Simulation summary

Formula & Case & Functional & Remark & Result \\
\hline
substrate-free ultrathin HfO$_{2}$ film (polar orthorhombic Pmn21 parent phase, (101) orientation, 4 cation layers) & Miller indices based on a 3.4 × 5.1 × 3.8 Å unit cell, unpassivated, surfaces named according to the polarization before relaxation & r2SCAN+rVV10 & not checked against measurements; the film left that phase as it relaxed, and what it became depends on the search & ⟨q$_{Bader}$⟩ of cations in cation layer 1 (numbered from the surface that P points to) 2.59 e; ⟨q$_{Bader}$⟩ of cations in cation layer 2 (numbered from the surface that P points to) 2.65 e; ⟨q$_{Bader}$⟩ of cations in cation layer 3 (numbered from the surface that P points to) 2.65 e; ⟨q$_{Bader}$⟩ of cations in cation layer 4 (numbered from the surface that P points to) 2.59 e \\
a free-standing (111) film of 5 cation layers cut from polar orthorhombic (Pca21) Hf0.5Zr0.5O2 & polar axis c, Hf and Zr in alternate planes, with 1 NH3 taken up on each face per 45 Å² cell & r2SCAN+rVV10 & not checked against measurements & ⟨q$_{Bader}$⟩ of cations in cation layer 1 (numbered from the surface that P points to) 2.63 e; ⟨q$_{Bader}$⟩ of cations in cation layer 2 (numbered from the surface that P points to) 2.67 e; ⟨q$_{Bader}$⟩ of cations in cation layer 3 (numbered from the surface that P points to) 2.67 e; ⟨q$_{Bader}$⟩ of cations in cation layer 4 (numbered from the surface that P points to) 2.68 e; ⟨q$_{Bader}$⟩ of cations in cation layer 5 (numbered from the surface that P points to) 2.64 e \\
free-standing (010) slab of monoclinic (P21/c) ZrO$_{2}$ with 6 cation layers & double-sided HCl adsorption, 2 per side per 27 Å² cell & r2SCAN+rVV10 & not checked against measurements & average cation Bader charge in cation layer 1 from the surface (averaged over both surfaces) 2.63 e; average cation Bader charge in cation layer 2 from the surface (averaged over both surfaces) 2.67 e; average cation Bader charge in cation layer 3 from the surface (averaged over both surfaces) 2.67 e \\
10-cation-layer free-standing (11$\bar{2}$0) slab of hexagonal wurtzite AlN (P63mc) & under -2% biaxial strain, clean surfaces & r2SCAN+rVV10 & not checked against measurements & average cation Bader charge in cation layer 1 from the surface (averaged over both surfaces) 2.35 e; average cation Bader charge in cation layer 2 from the surface (averaged over both surfaces) 2.42 e; average cation Bader charge in cation layer 3 from the surface (averaged over both surfaces) 2.42 e; average cation Bader charge in cation layer 4 from the surface (averaged over both surfaces) 2.42 e; average cation Bader charge in cation layer 5 from the surface (averaged over both surfaces) 2.42 e \\
free-standing (01-11) film of 6 cation layers cut from hexagonal (P-3m1) La2O3 & Miller indices referred to a 3.9 × 3.9 × 6.1 Å cell, 2×1 surface cell, 5 HF adsorbed per 55 Å² cell on each surface & r2SCAN+rVV10 & not checked against measurements & average cation Bader charge in cation layer 1 from the surface (averaged over both surfaces) 2.21 e; average cation Bader charge in cation layer 2 from the surface (averaged over both surfaces) 2.12 e; average cation Bader charge in cation layer 3 from the surface (averaged over both surfaces) 2.09 e \\
cubic GaN (100) slab model (rock salt, Fm-3m, 5 cation layers, no substrate) & pristine surface & r2SCAN+rVV10 & not checked against measurements & average cation Bader charge in cation layer 1 from the surface (averaged over both surfaces) 1.67 e; average cation Bader charge in cation layer 2 from the surface (averaged over both surfaces) 1.71 e; average cation Bader charge in cation layer 3 from the surface (averaged over both surfaces) 1.74 e \\
isolated slab of 12 cation layers cleaved from bulk α-Al$_{2}$O$_{3}$ (corundum, R$\bar{3}$c) along the (10$\bar{1}$0) plane & indexed with a = 4.8 Å, b = 4.8 Å, c = 13.0 Å, coverage of 3 HCl per 62 Å² on each surface & r2SCAN+rVV10 & not checked against measurements & average cation Bader charge in cation layer 1 from the surface (averaged over both surfaces) 2.48 e; average cation Bader charge in cation layer 2 from the surface (averaged over both surfaces) 2.52 e; average cation Bader charge in cation layer 3 from the surface (averaged over both surfaces) 2.52 e; average cation Bader charge in cation layer 4 from the surface (averaged over both surfaces) 2.52 e; average cation Bader charge in cation layer 5 from the surface (averaged over both surfaces) 2.52 e; average cation Bader charge in cation layer 6 from the surface (averaged over both surfaces) 2.52 e \\
a free-standing (210) film of 14 cation layers cut from rock salt (Fm-3m) MgO & bare & r2SCAN+rVV10 & not checked against measurements & average cation Bader charge in cation layer 1 from the surface (averaged over both surfaces) 1.67 e; average cation Bader charge in cation layer 2 from the surface (averaged over both surfaces) 1.66 e; average cation Bader charge in cation layer 3 from the surface (averaged over both surfaces) 1.67 e; average cation Bader charge in cation layer 4 from the surface (averaged over both surfaces) 1.67 e; average cation Bader charge in cation layer 5 from the surface (averaged over both surfaces) 1.67 e; average cation Bader charge in cation layer 6 from the surface (averaged over both surfaces) 1.67 e \\
free-standing (110) film of 3 cation layers cut from zinc blende (F-43m) ZnO & Miller indices referred to a 4.5 × 4.5 × 4.5 Å cell, clean surface & r2SCAN+rVV10 & not checked against measurements & average cation Bader charge in cation layer 1 from the surface (averaged over both surfaces) 1.21 e; average cation Bader charge in cation layer 2 from the surface (averaged over both surfaces) 1.25 e \\
a free-standing (100) film of 8 cation layers cut from anatase (I41/amd) TiO2 & 2×1 cell, with 10 H2O taken up on each face per 72 Å² cell & r2SCAN+rVV10 & not checked against measurements & average cation Bader charge in cation layer 1 from the surface (averaged over both surfaces) 2.36 e; average cation Bader charge in cation layer 2 from the surface (averaged over both surfaces) 2.35 e; average cation Bader charge in cation layer 3 from the surface (averaged over both surfaces) 2.36 e; average cation Bader charge in cation layer 4 from the surface (averaged over both surfaces) 2.36 e \\